Simulation summary

PBEsol predicts that a sheet of ZrTi3S4Se4 (remark: doubtful: the cell and its end members may not have kept one structure) has a mixing enthalpy ΔH_mix with respect to TiSSe and ZrSSe in the same 2D structure of 16.54 meV per atom.